DFT results

Crystal	Symmetry	Theory	Remark	Formation energy referenced to the I4/m phases of Ga₂Se₅ and Ga₂S₅ [meV atom⁻¹]
Ga₂SeS₄	#87	r2SCAN meta-GGA	doubtful: the cell and its end members may not have kept one structure	-78.16